When the (11-20) face of SrAg2Te2 (P-3m1, No. 164) (slab thickness = 11.6 Å) is calculated with r2SCAN, the CBM depth below vacuum is 2.92 eV.

We ran r2SCAN on the (100) face of In4GaNAs4 (I-4, No. 82) (slab thickness = 9.1 Å) and found that its CBM depth below vacuum is 4.02 eV.

When the (110) surface of LaNiBi (F-43m) (11.7 Å film) is calculated with HSEsol, the CBM depth below vacuum is 3.17 eV.

We ran BEEF-vdW on the (010) face of ordered Cd0.6Zn0.4Te (Cm, No. 8) (slab thickness = 4.5 Å) and found that its CBM depth below vacuum is 3.59 eV.